[r²SCAN] Ti2CrAu (P4/mmm, tetragonal): magnetic moment at the Ti site = -0.45 Bohr magnetons, magnetic moment at the Cr site = 1.22 Bohr magnetons
[r²SCAN+U] PuBrCl2 (Cc): magnetic moment at the Pu site = 4.73 Bohr magnetons, magnetic moment at the Br site = -0.04 Bohr magnetons
[r²SCAN+rVV10] C22H22MnN8O6S2 (P-1, triclinic): magnetic moment at the Mn site = 4.24 Bohr magnetons
[r²SCAN] K4CdPu3O12 (Im-3m, cubic): magnetic moment at the Pu site = 1.96 Bohr magnetons
[r²SCAN] LiPuF6 (R-3, rhombohedral): magnetic moment at the Pu site = 2.66 Bohr magnetons
[r²SCAN] YSc11 (P6/mmm): magnetic moment at the Y site = 0.26 Bohr magnetons
[r²SCAN] V5Ni (Cmmm, orthorhombic): magnetic moment at the Ni site = 0.29 Bohr magnetons
[r²SCAN+rVV10] Y5NiBi2 (Pnma, orthorhombic): magnetic moment at the Ni site = 0.13 Bohr magnetons
[r²SCAN+U] Ca2ZnFeO6 (R-3, rhombohedral): magnetic moment at the Zn site = -0.13 Bohr magnetons, magnetic moment at the Fe site = 2.94 Bohr magnetons, magnetic moment at the O site = -0.18 Bohr magnetons
[r²SCAN] HfZrCoCu (F-43m): magnetic moment at the Hf site = -0.24 Bohr magnetons, magnetic moment at the Zr site = -0.28 Bohr magnetons, magnetic moment at the Co site = 1.53 Bohr magnetons, magnetic moment at the Cu site = -0.07 Bohr magnetons
[r²SCAN+U] Li2CuRhO4 (P2/m, monoclinic): magnetic moment at the Cu site = 0.59 Bohr magnetons, magnetic moment at the Rh site = -0.49 Bohr magnetons
[r²SCAN+U] K3NaNi2Cl9 (P-3m1): magnetic moment at the Ni site = 1.52 Bohr magnetons
[r²SCAN] NbV6Mo2 (C2/m, monoclinic): magnetic moment at the Mo site = -0.07 Bohr magnetons
[r²SCAN+rVV10] Cs2La2PaS6 (C2/m, monoclinic): magnetic moment at the Pa site = 0.90 Bohr magnetons
[r²SCAN] Sr2YbPaO6 (R-3m, rhombohedral): magnetic moment at the Yb site = 0.93 Bohr magnetons
[r²SCAN+U] Li2CdMnF6 (R3, rhombohedral): magnetic moment at the Mn site = 4.24 Bohr magnetons